DD-r2SCAN run on monoclinic hafnium oxide, P_O defect, on O bonded to 4 Hf at 2.20 Å on average, magnetization 1 μB per cell at charge +4 and 0 μB per cell at charge +3 (remark: it has rearranged away from the named sites; one charge is never the lowest (negative U); the host also self-traps holes; such values missed their lab check) finished: emission linewidth at 0 K for hole capture by the +3 charge state = 0.49 eV
RPBE//rev-vdW-DF2 run on H2O(ads) → OH(ads) + H(ads) on the Co(0001) surface finished: energy barrier for the surface reaction from the adsorbed initial state = 1.08 eV, E_a,app (from the gas-phase reactant) = 1.03 eV